Fm-3m LaN(100) on P-3m1 BaMg2P2(0001) / r²SCAN+rVV10 / work of separation W_sep: 1.29 J/m2 / shortest film–substrate distance: 2.10 angstrom / interface dipole: -1.01 eV
Pd(100) deposited on Bi₂SiO₅(110) / r²SCAN+rVV10 (remark: this method failed a lab check: work of separation) / work of separation W_sep: 1.25 J/m2
Mo₃Al₂C(100) deposited on LuTaO₄(111̄) / r²SCAN+rVV10 with HSE06 band edges (remark: this method failed a lab check: a barrier's change between two metals on one substrate) / Schottky barrier to the conduction band: 1.28 eV / Schottky barrier to the valence band: 4.43 eV
CoPd on amorphous SiO2 / r2SCAN (remark: a learned potential made the glass) / effective work function: 4.62 eV / vacuum work function of the electrode cleaved from the insulator: 4.71 eV / ideal work of separation with unrelaxed surfaces: 0.551 J/m2
C2/c Bi2Se3O10(110) on F-43m SiGe(110) / r²SCAN+rVV10 with HSE06 band edges / valence-band offset (film minus the substrate): -3.11 eV / conduction-band offset (film minus the substrate): 0.573 eV
InAsP (P fraction 0.75)/In₀.₆₈₇₅Al₀.₃₁₂₅As₀.₃₁₂₅P₀.₆₈₇₅ heterojunction (substrate: InAs₀.₂₅P₀.₇₅(001)) / HSE06 with spin–orbit coupling / conduction-band offset (second layer minus the first layer): 0.376 eV / valence-band offset (first layer minus the second layer): 0.0376 eV / calculated E_g(first layer): 1.08 eV / calculated E_g(second layer): 1.50 eV
CuGaO₂(011̄2) deposited on SrHCl(001) / r²SCAN+rVV10 / work of separation W_sep: 0.368 J/m2 / shortest film–substrate distance: 2.76 angstrom / interface dipole: 0.316 eV
P213 CoSi(110) on C2/m Ga4GeO8(001) / r²SCAN+rVV10 / shortest film–substrate distance: 1.61 angstrom / interface dipole: -0.462 eV
Ca(OH)₂/WTe₂ van der Waals heterostructure / r²SCAN+rVV10 with HSE06 band edges (remark: this method failed a lab check: barrier for holes) / valence-band offset (bottom layer minus the top layer): 1.47 eV
HfSiS(001) deposited on ZnGeP₂(100) / r²SCAN+rVV10 / shortest film–substrate distance: 2.15 angstrom / interface dipole: -0.109 eV
Im-3m Fe(110) on Pm-3m SrZrO3(110) / r²SCAN+rVV10 / shortest film–substrate distance: 2.08 angstrom / interface dipole: 1.79 eV
YPtSb(110) deposited on Ca₂PI(101̄4) / r²SCAN+rVV10 / work of separation W_sep: 0.820 J/m2 / shortest film–substrate distance: 2.53 angstrom / interface dipole: 0.862 eV
HfTe₂(0001) deposited on CaMg₂Bi₂(0001) / r²SCAN+rVV10 (remark: this method failed a lab check: work of separation) / work of separation W_sep: 0.429 J/m2
Ca₂SiO₄(100)/MgGeN₂(100) heterojunction / r²SCAN+rVV10 with HSE06 band edges / valence-band offset (film minus the substrate): -1.57 eV / conduction-band offset (film minus the substrate): 0.189 eV
Sb₂AsS₂(201̄) deposited on Sr₃P₄(110) / r²SCAN+rVV10 / work of separation W_sep: 0.675 J/m2 / shortest film–substrate distance: 2.55 angstrom / interface dipole: 0.880 eV
Pm-3m ScAl3(100) on Cmce Ba2PdF6(100) / r²SCAN+rVV10 / shortest film–substrate distance: 1.98 angstrom